DFT results

| formula | space group | system | functional | result |
|---|---|---|---|---|
| Cu (copper) | Fm-3m | foreign Bi atom on the (111) crystal face, Bi dopant occupying a surface Cu lattice site at the step foot, one dopant per 7.6 Å step length, non-reconstructed (332) vicinal slab, 11.7 Å terraces, close-packed B-step with a triangular microfacet | PBEsol | height relative to the unrelaxed step edge -1.43 angstrom; lateral distance from the unrelaxed step edge (positive towards the lower terrace) 1.04 angstrom; shortest bismuth-copper distance 2.56 angstrom |
| Rh | Fm-3m | adsorbed atomic N on the (111) surface, unreconstructed, with the B step (close-packed, with a triangular microfacet), on the vicinal (332) surface with terraces 12.3 Å wide, one N per 8.0 Å of step, with N at the step, bonded to 2 Rh of the step's edge | PBEsol | height relative to the unrelaxed step edge 0.97 angstrom; lateral distance from the unrelaxed step edge (positive towards the lower terrace) 0.45 angstrom; shortest nitrogen-rhodium distance 1.79 angstrom |
| W (tungsten) | Im-3m | foreign Ru atom on the (110) crystal face, unreconstructed vicinal (5 4 -1) surface, steps along [1-11], terrace width 11.6 Å, one Ru per 8.2 Å of step length, Ru substituting for a surface-layer W atom at the foot of the step | PBEsol | height relative to the unrelaxed step edge -2.23 angstrom; lateral distance from the unrelaxed step edge (positive towards the lower terrace) 1.32 angstrom; shortest ruthenium-tungsten distance 2.63 angstrom |
| TiN | Fm-3m | adsorbed atomic H on the (100) surface, unreconstructed, with the step along [010], on the vicinal (501) surface with terraces 10.5 Å wide, one H per 8.4 Å of step, with H at the step, bonded to 1 Ti of the step's foot and 1 Ti of the step's edge | PBEsol | height relative to the unrelaxed step edge -0.19 angstrom; lateral distance from the unrelaxed step edge (positive towards the lower terrace) 1.78 angstrom; shortest hydrogen-titanium distance 1.93 angstrom |